First-principles data

Formula; Symmetry; Case; Theory; Remark; Drop in κ_lat at room temperature [%]; 1/κ_defective − 1/κ_pristine at room temperature [m K/kW]
3C-SiC; F-43m; I on C's site, charge +3, no free-carrier scattering, 1e20 defects/cm³; HSE06 (partly with r2SCAN force constants) + T-matrix and Boltzmann transport; "the same calculation in r2SCAN missed its lab check on dopants that give free carriers; the defect's scattering is probably a little low; may not be converged in the phonon mesh; from a small supercell, whose images affect the defect strongly"; 68; 3.9
diamond (carbon); -; Zn at a substitutional site (ZnC), 1 × 10^20 defects per cm^3, each with charge +1 and 3 unpaired electrons, no phonon scattering by free carriers; r2SCAN + T-matrix and Boltzmann transport; "this method missed its lab check on dopants that give free carriers; leaves out scattering by the defect's spin or reorientation"; 75; 1.3